First-principles data

Crystal & Space group & Case & Functional & Remark & Result \\
\hline
gaseous PO2I & - & name: iododioxophosphorus & binary-encounter-Bethe (BEB) theory on Hartree-Fock orbitals with an ωB97M-V threshold & not checked against measurements & peak total electron-impact ionization cross section 9.09 Å²; electron energy at the peak of the ionization cross section 77 eV \\
beta-Ga2O3 & C2/m & C migration by the interstitial mechanism, path: the lowest for long-range travel along one line, charge +4 & PBEsol & not checked against measurements & migration barrier 1.24 eV \\
fluorinated silica glass (SiOF) at 7 at.% F (simulated as Si36F8O68) & - & reaction Si-O + HCl → Si-Cl + H-O of one molecule with one Si-O bond, local geometry of one site selected for a low transition state: Si–O 1.63 Å, Si–O–Si 132°, 4 O nearest neighbours at the attacked Si, 2 Si at the leaving O & r2SCAN+rVV10 & not checked against measurements; the glass is a bond-switching model & energy of the molecule beside the bond before it reacts (relative to the free gas and the empty glass) -0.48 eV \\
elementary step cyclo[CH(SiH3)CHCHCHCH]* ⟶ cyclo[CH(SiH2)CHCHCHCH]* + H* on the Si-terminated (111) facet of TiSi2 in the C54 structure & - & - & harmonic transition-state theory on optB88-vdW//rev-vdW-DF2 & the same calculation in rev-vdW-DF2 missed its lab check on barriers & log10 of the forward rate constant in s⁻¹ (200 °C) 11.1; log10 of the forward rate constant in s⁻¹ (300 °C) 11.3; log10 of the forward rate constant in s⁻¹ (400 °C) 11.5; log10 of the backward rate constant in s⁻¹ (300 °C, per site at unit coverages) 9.3; log10 of the reaction probability per collision from the gas (300 °C) -0.4 \\
bare Pt(111) & - & reaction Mo(CO)6 → Mo(CO)5* + CO* (dissociative adsorption), 1.07 nm² cell & RPBE//r2SCAN+rVV10 & not checked against measurements; its electronic state is in doubt & adsorption energy before reaction (negative if bound) -0.21 eV; reaction energy (from the separated reactants to the product) -0.98 eV; reaction energy (from the separated reactants to the product, at the best site found) -1.11 eV \\
substrate-free SnO2 film (tetragonal rutile, P42/mnm) with (110) orientation and 5 layers of cations & - & zero adsorbate coverage & one-shot HSE06 on r2SCAN+rVV10 orbitals and geometries & not checked against measurements; the k-mesh can miss a band edge & ionisation energy (mean of both faces) 8.57 eV \\
free-standing (110) slab of tetragonal (P42/nmc) HfO2 with 6 cation layers & - & indices w.r.t. 3.6×3.6×5.2 Å cell, O swapped for 2 F on both sides, 2× per side per 26 Å² & one-shot HSE06 on r2SCAN+rVV10 orbitals and geometries & not checked against measurements; it may have no barrier to the lower form; only metastable; the k-mesh can miss a band edge & electron affinity (from the bulk band edge, mean of both faces) 2.66 eV \\
product complex of the gas-phase reaction Al(CH3CH(CH3)O)(CH3)2 + Si(OOH)(OSiH3)3 → Al(OOSi(OSiH3)3)(CH3)2 + CH3CH(CH3)OH & - & singlet; second reactant: a molecular model of a hydroperoxide; surface modeled: silica & ωB97X-D3(BJ) & - & H-O distance (bond that the reaction forms) 0.98 Å; H-O Mayer bond order (bond that the reaction forms) 0.89 \\
zinc-blende GaAs & F-43m & Sn on Ga's site next to interstitial H, charge 0, C3v symmetry, local vibrational mode: the highest of 2, mainly a stretch of Sn-H & r²SCAN & - & share of the mode's kinetic energy (on the defect's H) 0.99; angle of the motion from a ⟨111⟩ direction (for the defect's H) 0 degrees \\
lone Y atom on substrate-free pristine single-layer graphene & - & - & HSE06+rVV10 on r2SCAN+rVV10 geometries & not checked against measurements; assumes that the spin changes freely & barrier to pass through the sheet from where it lands 9.26 eV \\
Mo (110), bare & - & reaction MoCl5 → MoCl4* + Cl* at a full inhibitor layer of CF3COOH (bound by CF3COOH → C2OF3* + O* + ½ H2; 3.9 per nm²), surface cell area 1.54 nm², p = 10 Pa & transition-state theory on rev-vdW-DF2//r2SCAN+rVV10 & not checked against measurements; from a constrained structure, not a true saddle; the inhibitors move aside, over an unknown barrier; with estimated vibrations & Arrhenius activation energy of the reaction from the adsorbed state (400 °C) 0.30 eV; log10 of the rate constant of the reaction from the adsorbed state in s⁻¹ (400 °C) 9.7; log10 of the forward rate per site in s⁻¹, ignoring the reverse reaction (400 °C) 0.1 \\
N2H4 adsorbed on Ru(0001), with a quarter layer of O in hcp hollows (2×2) & - & coverage 0.99 per nm², intact & rev-vdW-DF2 & not checked against measurements & adsorption energy (negative if bound) -1.67 eV \\
AlN(10-10), with one NH2 on each top Al and one H on each top N, after adsorbing 1.1 HF per nm² & - & reaction HF(g) → HF(surface, split or whole), cell area 0.93 nm² & r2SCAN+rVV10 & not checked against measurements & mean reaction energy (from zero up to this coverage) -1.86 eV \\
a-In–Ga–Zn–O with cation ratio In:Ga:Zn = 2:2:1 & - & O atom (bonded to 2 Ga and 1 Zn at 1.79 to 2.02 Å), defect-free quenched configuration #7 & r2SCAN with semicore states & such values missed their lab check; a learned potential made the glass & quadrupole coupling C_Q of ¹⁷O 5.35 MHz \\
monoclinic (P21/c) ZrO2 with La on 6.25% of the cation sites and Nb on 6.25% of the cation sites & - & clamped to the polar phase's (001) plane at -2% biaxial strain, in its own lowest orientation, one quasi-random Zr28La2Nb2O64 cell & r2SCAN+rVV10 & - & effective coordination number of O 3.2; mean bond length of O 2.123 Å \\
AlMe2Cl adsorbed on Si0.5Ge0.5(100), with OH on each dimer's Si and H on its Ge, on alternate sides of the row & - & adsorbed as the whole molecule, 0.82 per square nanometre & RPBE-D3//r2SCAN+rVV10 & not checked against measurements; one random arrangement of the alloy; counts from the monomer, though the vapour can be largely dimers & adsorption energy (negative if bound) -1.35 eV \\
amorphous phase of InGaZnO4 (270 K/ps quench) & - & O atom (bonded to 1 In and 2 Ga; 3.24 Å from the defect) at interstitial H (charge +1; as a hydroxyl; nearest metals Zn at 2.4 Å, In at 2.6 Å, Ga at 2.6 Å, In at 2.8 Å and In at 2.9 Å) & r²SCAN & such values missed their lab check; a learned potential made the glass & quadrupole coupling C_Q of ¹⁷O 3.70 MHz; field-gradient asymmetry η 0.38 \\
bulk InAs (F-43m) in which 3.12% of the arsenic sites are occupied by carbon (impurity density 5.6×10²⁰ cm⁻³) & - & neutral dopant repeated periodically, cell clamped at the dopant-free r2SCAN+rVV10 lattice, SO coupling ignored & r²SCAN & not checked against measurements & Fermi level below the valence band edge 0.172 eV; Fermi level below the conduction band edge 0.221 eV \\
first transition state in the aqueous cleavage of the Hf-O bond of Hf(OH)3-OHf(OH)3 (a cluster model of HfO2) by oxalic acid & - & 3 further explicit waters, etchant at 1 mol/L, a path on which the metal first binds the new group; at this point: Hf-O forms & ωB97M-V/SMD//B3LYP-D4 & - & Hf-O Wiberg bond order (bond to the leaving group) 0.42; intrinsic atomic orbital charge on the central Hf 1.79 e; intrinsic atomic orbital charge on the leaving O -0.82 e; Hf-O Wiberg bond order (forming bond) 0.12 \\
gaseous MoCp2F & - & name: bis(cyclopentadienyl)fluoromolybdenum & ωB97X-D3(BJ) & - & Hirshfeld charge on the Mo atom 0.45 e; Hirshfeld charge on each cyclopentadienyl ligand -0.06 e; Hirshfeld charge on the F atom -0.34 e; Hirshfeld spin population on the Mo atom 0.73; Hirshfeld spin population on each cyclopentadienyl ligand 0.09; Hirshfeld spin population on the F atom 0.08 \\
Be-alloyed rock-salt MgO containing 4 Be in place of Mg per 16 formula units & - & single quasirandom cell, (001) film, biaxial strain ε∥ = -1%, SG P1 & r2SCAN+rVV10 & not checked against measurements & strain energy relative to the stress-free cell 3.2 meV per formula unit; mean in-plane stress (positive if tensile) -2.9 GPa \\
gas-phase reaction AsH2(NHMe) → AsH3 + HN=CH2 & - & - & transition-state theory on ωB97M(2)//PBE0-D3(BJ) & not checked against measurements & log10 of the high-pressure rate constant in s⁻¹ (200 °C) -18.2; log10 of the high-pressure rate constant in s⁻¹ (300 °C) -12.7; log10 of the high-pressure rate constant in s⁻¹ (400 °C) -8.8 \\
RuAl (ruthenium monoaluminide) & Pm-3m, no. 221 & vacancy-mediated migration of Ti, occupying the Al lattice site, associated with a missing Al atom & optB86b-vdW on r2SCAN geometries & not checked against measurements; activation energies built on it missed their lab check & migration barrier (in all three dimensions) 3.19 eV; top of the highest hop in which the guest moves (above the lowest guest-vacancy pair) 3.19 eV \\
hydrolytic Si–N scission by the acid H3O⁺(aq) in a SiH(OH)2-NHSiH3 cluster representing silicon nitride & - & 3 added explicit waters, c(etchant) = 1 mol/L, along the associative path & LC-ωPBE-D3(BJ)/SMD//B3LYP-D4 & this method missed its lab check; the vibrations don't confirm a saddle; ωB97M-V's Si-N barriers are far below those from measured etch rates & Gibbs energy barrier at 25 °C (largest rise from the reactants or any minimum reached first) 43.1 kJ/mol; log10 of the Eyring rate per bond in s⁻¹ (25 °C, 1 mol/L of etchant) 5.2 \\
reaction Ti(N(CH3)2)3(Cp)* → Ti(CH3NCH2)(N(CH3)2)2(Cp)* + H* on Si-terminated TiSi(210) (axes b < c < a) & - & - & harmonic transition-state theory on r2SCAN+rVV10//rev-vdW-DF2 & the same calculation in rev-vdW-DF2 missed its lab check on barriers & log10 of the forward rate constant in s⁻¹ (200 °C) 4.7; log10 of the forward rate constant in s⁻¹ (300 °C) 6.0; log10 of the forward rate constant in s⁻¹ (400 °C) 6.9; log10 of the backward rate constant in s⁻¹ (300 °C, per site at unit coverages) 8.4; log10 of the reaction probability per collision from the gas (300 °C) -2.7 \\
single Na adatom on suspended single-layer 1H-MoS2 containing one S vacancy in its upper face, at 4% biaxial tension & - & - & rev-vdW-DF2 on r2SCAN+rVV10 geometries & not checked against measurements & barrier to pass through the sheet from where it lands (from above) 4.92 eV; barrier to pass through the sheet from where it lands (from below) 4.70 eV \\
gas-phase transition state en route from OsO4 and HCl to the addition product OsO3(OH)Cl & - & on the singlet surface & ωB97X-D3(BJ) & - & magnitude of the imaginary frequency 1053 cm-1; total Hirshfeld charge on the first reactant's atoms 0.13 e \\
gas-phase dissociative ionization e⁻ + IrMeCl → IrMe + Cl⁺ + 2 e⁻ & - & - & ωB97M-V//ωB97X-D3(BJ) & not checked against measurements; a ground state's spin is unsure & thermochemical threshold energy at 0 K 16.34 eV \\
Lu2Cu2In & P4/mbm & r2SCAN structure & r2SCAN+SOC & - & mean Fermi velocity 4.96 ×10⁵ m/s \\
alpha-Ti & P63/mmc & Al migration by the vacancy mechanism, path: the lowest for long-range travel within one plane, on Ti's site, paired with a vacancy of Ti & PBEsol & a rival form or path lies close; this method missed its lab check & migration barrier at a hydrostatic volume change of -1.5% 0.873 eV; migration barrier at a hydrostatic volume change of +1.5% 0.849 eV; migration barrier at -2% biaxial strain in the (001) plane 0.931 eV; migration barrier at +2% biaxial strain in the (001) plane 0.747 eV; migration barrier at -1% strain under uniaxial stress along [100] in the most favourable orientation 0.777 eV; migration barrier at +1% strain under uniaxial stress along [100] in the most favourable orientation 0.804 eV \\
indium zinc oxide (amorphous, 1 In per 3 Zn) & - & Zn atom (neighbours O at 1.87, 1.97, 2.07 and 2.20 Å; nearest metal Zn at 2.70 Å; 2.6 Å from the defect) at an O vacancy (charge +2; the missing O was bonded to 1 In and 3 Zn; nearest metals Zn at 1.7 Å, In at 2.0 Å, Zn at 2.6 Å, Zn at 3.1 Å and Zn at 3.2 Å) & HSE06 ΔSCF on r2SCAN geometries & not checked against measurements; a learned potential made the glass; without the cell's charged background, about 0.2 eV higher per unit of positive charge & core-level Zn 2p binding-energy shift (relative to its element's mean in the defect-free film) 0.57 eV \\
a-In–Ga–Zn–O with cation ratio In:Ga:Zn = 4:2:3 & - & O atom (bonded to 3 In and 1 Zn; 3.37 Å from the defect) at an O vacancy (charge +2; the missing O was bonded to 2 In, 1 Ga and 1 Zn; nearest metals Ga at 2.0 Å, In at 2.1 Å, In at 2.5 Å, Zn at 2.6 Å and Zn at 3.2 Å) & HSE06 on r2SCAN geometries & such values missed their lab check; a learned potential made the glass & quadrupole coupling C_Q of ¹⁷O 2.29 MHz \\